Calculated properties

At the HSE06 level, K3Ni2SbO6 (C2/m) shows a computed least direct gap of 4.28 eV and a computed band gap with spin-orbit coupling of 4.23 eV.
At the HSE06 level, CsRbFeCl4 (#2) shows a computed least direct gap of 3.65 eV.